Calculated properties

r2SCAN gives B3 BeS (uniaxial strain ε = +1.6% along [111]) a computed bandgap of 3.58 eV. When unstrained BeS (F-43m) is measured, the band gap is 5.5 eV.